Computed values

| crystal | symmetry | case | method | remark | result |
|---|---|---|---|---|---|
| Pt | - | (111) film, about 9 Å thick, with Co for the outermost Pt | hybrid DFT (HSE06) | doubtful: the cells may be in different spin or electronic states, so their differences needn't come from the stated change | DOS within ~0.2 eV of EF 0.412 states/eV per atom; spin polarization ratio near the Fermi energy -31.85 %; maximum spin magnetic moment on a single atom 2.336 Bohr magnetons |
| YHf2N3 | - | (11-20) film, about 10 Å thick (on the ordered crystal's own axes) | DFT (r2SCAN) | - | computed band-gap energy 0.00 eV |
| rhombohedral K4PdAs2 | R-3m, no. 166 | (0001) surface, 9.2 Å film | v2-sregTM | - | DOS within ~0.2 eV of EF 0.773 states/eV per atom |
| tetragonal MgY2Sc | P4/mmm, no. 123 | (110) surface, 5.0 Å film | DFT (r2SCAN) | - | DOS within ~0.2 eV of EF 1.541 states/eV per atom |
| orthorhombic ZrSSe | Pmn21, no. 31 | two-dimensional crystal, 5 layers | r²SCAN+D3(BJ)-ATM | doubtful | EA 5.19 eV |
| Al3BN2P2 | P-4m2 | neutral N vacancy, 64-atom cell, from the pure elements | r²SCAN+D3(BJ) | - | defect formation energy 5.61 eV |
| C49-titanium disilicide | - | (110) surface, 10.2 Å film | hybrid DFT (HSE06) | - | DOS within ~0.2 eV of EF 0.245 states/eV per atom |
| tetragonal VRuCoGa | P4mm, no. 99 | - | PET-OMat-S (machine-learned potential) | without LO-TO splitting | ω_max(Γ) 294 cm⁻¹ |